Sr2AuAl7 in P4mm was studied in HSE12s, where its DOS near EF (about ±0.4 eV) equals 0.263 states/eV per atom.

Bi replacing Sb (BiSb) in Pd2InSb in P-6m2 (site fraction 1/8) was studied in HSEsol, where its DOS near EF (about ±0.4 eV) equals 0.386 states/eV per atom.